Computed values

## MgSe (magnesium selenide) [P63/mmc]
r2SCAN results
Eb (hydrogenic donor): 21.1 meV
effective Bohr radius of a hydrogenic donor: 21.6 Å
static dielectric constant for point-charge screening: 15.6

## Y2Sn3Te6 [C2/m]
r2SCAN+rVV10 results
Eb (hydrogenic donor): 12.0 meV
effective Bohr radius of a hydrogenic donor: 16.5 Å
static dielectric constant for point-charge screening: 34.6

## LiLu2CuSe4 [P21/c]
r2SCAN results
Eb (hydrogenic donor): 98.6 meV
effective Bohr radius of a hydrogenic donor: 5.1 Å
hydrogenic acceptor binding energy: 58.5 meV
effective Bohr radius of a hydrogenic acceptor: 8.7 Å
static dielectric constant for point-charge screening: 14.2

## RbInHfO4 [Pm]
r2SCAN results
Eb (hydrogenic donor): 79.0 meV
effective Bohr radius of a hydrogenic donor: 8.8 Å
static dielectric constant for point-charge screening: 10.7

## Ca4Ga7AlO16 [Pm]
r2SCAN results
Eb (hydrogenic donor): 30.77 meV
effective Bohr radius of a hydrogenic donor: 16.7 Å
static dielectric constant for point-charge screening: 13.9

## InOCl (indium oxide chloride) [Pmmn]
r2SCAN+rVV10 results
Eb (hydrogenic donor): 124.71 meV
effective Bohr radius of a hydrogenic donor: 8.6 Å
static dielectric constant for point-charge screening: 6.9

## Sr2Mg3Se5 [C2/m]
r2SCAN+rVV10 results
Eb (hydrogenic donor): 4.7 meV
effective Bohr radius of a hydrogenic donor: 56.6 Å
static dielectric constant for point-charge screening: 27.4

## KSbTe2 [R-3m]
r2SCAN+rVV10 results
Eb (hydrogenic donor): 3.0 meV
effective Bohr radius of a hydrogenic donor: 69.5 Å
static dielectric constant for point-charge screening: 37.5